Crystal & System & Theory & Remark & Enthalpy at 298 K with respect to the infinitely separated reactants [kJ/mol] \\
\hline
prereaction complex for gas-phase formation of SiHI₂NHN(CH₃)₂ and H₂ from SiH₂I₂ and (CH₃)₂NNH₂ by protonolysis & multiplicity = 1 & r²SCAN-D4//ωB97X-D3(BJ) & not checked against measurements & -28.0 \\
product complex of the gas-phase ligand exchange PtH(CH3)(cod) + BH3 → PtH2(cod) + BH2CH3 & singlet; cod: 1,5-cyclooctadiene & PBE0-D3(BJ)//ωB97X-D3(BJ) & not checked against measurements & -161.2 \\
reactant complex of the gas-phase ligand exchange Co(tmeda)Cl2 + SiH2Cl2 → CoH(tmeda)Cl + SiHCl3 & quartet; tmeda: tetramethylethylenediamine & ωB97M-V//ωB97X-D3(BJ) & not checked against measurements & -24.9 \\
reaction intermediate of WH₃Cl₂ + AlH₃ → WH₄Cl + AlH₂Cl (ligand exchange, gas phase) & multiplicity 2, with the old bond retained and the new bond formed & PW6B95-D3(BJ)//ωB97X-D3(BJ) & not checked against measurements; strong spin-orbit coupling is left out & -150.5 \\
product complex of the gas-phase ligand exchange Rh(acac)(cod) + SiH2I2 → Rh(cod)I + SiH2IOC(CH3)(CHC(CH3)(O)) & singlet; acac: acetylacetonate, cod: 1,5-cyclooctadiene & ωB97M-V//ωB97X-D3(BJ) & not checked against measurements & -98.3 \\
intermediate of the gas-phase ligand exchange PtH2(CH3)Cp + AlH3 → PtH3Cp + AlH2(CH3) & spin multiplicity 1, containing both the breaking and the forming bonds & ωB97M-V//ωB97X-D3(BJ) & not checked against measurements & -17.9 \\
reaction intermediate of TaBr₅ + TiCl₄ → TaBr₄Cl + TiBrCl₃ (ligand exchange, gas phase) & spin multiplicity 1, containing both the breaking and the forming bonds & r²SCAN-D4//ωB97X-D3(BJ) & not checked against measurements & -19.6 \\
post-reaction complex for the gas-phase ligand metathesis HfHI₃ + SiH₄ → HfH₂I₂ + SiH₃I & multiplicity = 1 & PW6B95-D3(BJ)//ωB97X-D3(BJ) & not checked against measurements & 84.2 \\
reaction intermediate of Nb(CH₃)Cl₄ + Al(CH₃)₃ → Nb(CH₃)₂Cl₃ + Al(CH₃)₂Cl (ligand exchange, gas phase) & spin multiplicity 1, containing both the breaking and the forming bonds & PW6B95-D3(BJ)//ωB97X-D3(BJ) & not checked against measurements & -54.6 \\
reactant adduct in the vapor-phase ligand-exchange step ScBr₃ + SiH(CH₃)₃ → ScHBr₂ + SiBr(CH₃)₃ & multiplicity = 1 & PW6B95-D3(BJ)//ωB97X-D3(BJ) & not checked against measurements & -77.8 \\
intermediate of the gas-phase ligand exchange WO2Cl2 + Al(N(CH3)2)3 → WO2(N(CH3)2)Cl + Al(N(CH3)2)2Cl & spin multiplicity 1, containing both the breaking and the forming bonds & r²SCAN-D4//ωB97X-D3(BJ) & not checked against measurements & -137.6 \\
the reactant complex of the gas-phase protolysis Ti(N(CH3)2)2Cl2 + CH3OH → Ti(N(CH3)2)(CH3O)Cl2 + HN(CH3)2 & singlet & PW6B95-D3(BJ)//ωB97X-D3(BJ) & not checked against measurements & -38.8 \\